First-principles data

Compound	Symmetry	System	Functional	Result
FeRh₅Ga₄	R-3m	-	r2SCAN meta-GGA	formation energy per atom -0.7 eV/atom
GdV₂O₄	I4₁/amd	-	r2SCAN+rVV10	calculated band gap 0.0 eV
Ce2Mo2C3	C2/m	neutral C vacancy	r2SCAN meta-GGA	net moment change per monovacancy (ΔM_vac) 0.00 μB
ScZr2Si2	P4/mbm	(201) surface	r2SCAN meta-GGA	workfunction 4.0 eV
ZrAsTe	Immm	-	r2SCAN+rVV10	formation energy per atom -1.0 eV/atom
TaW	Cmmm	(110) surface	r2SCAN meta-GGA	surface energy γ 3.4 J/m2
Pb₂GeTe₂Se₂(11-2)	P2₁/m	-	r2SCAN+rVV10	surface energy γ 0.3 J/m2
cuprostibite (Cu₂Sb)	-	-	r2SCAN meta-GGA	magnetic moment 0.0 Bohr magnetons per atom
WB₂₆N₂₇	Cm	-	HSE06 hybrid DFT	calculated band gap 1.6 eV
LiTbS2	R-3m	-	r2SCAN meta-GGA	bulk modulus B0 51 GPa
V₂B₃	Cmcm	isolated Ta solute atom	r2SCAN meta-GGA	E_sol(Ta) -1.14 eV; dissolution energy of tantalum at saturation 0.32 eV; ΔV per Ta atom 4.7 Å^3
TiRu7O16	Immm	neutral O vacancy	r2SCAN meta-GGA	net moment change per monovacancy (ΔM_vac) 1.1 μB